Calculated properties

H-terminated Ge(100)-(2×1) (one H per dimer atom), etch step (*Ge)2(*GeH)Ge• + F2(g) → (*Ge)2(*GeH)GeF + F(g) (the dangling bond taking F from F2), 1.28 nm² cell | RPBE//r2SCAN+rVV10 (remark: r2SCAN+rVV10 missed its lab check on barriers; no saddle was found; other bonds change too; semilocal DFT tends to lower or remove radicals' barriers) | overall barrier (largest rise from any state to a later one, desorption included) 3.06 eV
LiF (100) surface, ligand transfer F* + In(CH3)3 → CH3* + InF(CH3)2, which hands CH3 to a top Li atom (originally bonded to 5 F), 1.18 nm² cell | ωB97M-V//r2SCAN+rVV10 (remark: r2SCAN+rVV10 missed its lab check on barriers; a higher saddle may lie on the way; no saddle was found; the ligand ends on another atom) | overall barrier (largest rise from any state to a later one, desorption included) 3.05 eV
outward diffusion of nitrogen at the Mo/Si-terminated tetragonal MoSi2(110) surface, the most weakly bound atom of an adsorbed layer of 9.3 N atoms/nm² (5 per cell), with the others left on the surface, from its most stable site 2.15 to 4.3 Å deep to that up to 2.15 Å deep | BEEF-vdW on rescaled rev-vdW-DF2 geometries (remark: not checked against measurements; the layer reconstructs the surface, and other reconstructions may be lower) | overall barrier (without zero-point energy) 0.78 eV
inward hopping of F atoms at the CoSi2(110) surface with Co/Si termination, the most weakly bound atom of an adsorbed layer of 9.9 F atoms/nm² (8 per cell), with the others left on the surface, from its most stable site up to 2.15 Å deep to that 2.15 to 4.3 Å deep | rev-vdW-DF2 (remark: not checked against measurements; the shallow and deep sites lie at nearly one depth; the layer reconstructs the surface, and other reconstructions may be lower) | overall barrier (without zero-point energy) 0.54 eV | zero-point correction to the barrier -0.01 eV | rate prefactor (300 °C) 4.3e+12 s⁻¹
OH-covered a-Ta2O5 with 4.7 OH nm⁻², reaction O-Ti(NMe2)3* + H2O → O-Ti(NMe2)2(OH)* + HNMe2 (co-reactant's ligand exchange; following O-H* + Ti(NMe2)4 → O-Ti(NMe2)3* + HNMe2; the grafted Ti is bonded to two O and one OH of the surface), 1.27 nm² cell | HSE06-D3(BJ)//r2SCAN+rVV10 (remark: r2SCAN+rVV10 missed its lab check on barriers; a barrierless path may exist; a higher saddle may lie on the way; a lower path may exist; one patch of a glass that a learned potential made; other bonds change too; the path ends above the lowest product, and the step's own rise may be far lower) | overall barrier (largest rise from any state to a later one, desorption included) 0.63 eV
hydroxylated bixbyite In2O3(111), with 3.4 bridging OH per nm², reaction O-H* + InMe2(dmp) → O-InMe2* + NMe2Pr (first ligand exchange; dmp = 3-dimethylaminopropyl), 1.78 nm² cell | RPBE//r2SCAN+rVV10 (remark: r2SCAN+rVV10 missed its lab check on barriers; a higher saddle may lie on the way; the path ends above the lowest product, and the step's own rise may be far lower) | overall barrier (largest rise from any state to a later one, desorption included) 1.47 eV